Simulation summary

interstitially incorporated C close to where the SiO2 film meets the 4H-SiC(1-100) substrate, d = 0.6 Å into a-SiO2 (interface 2), coordination 1 O + 1 Si for charge +2 and 3 Si for charge -2; HISS (remark: one site in one model; the same calculation in HSE06 missed its lab check); ε(+1/0) − E_VBM, 4H-SiC 0.95 eV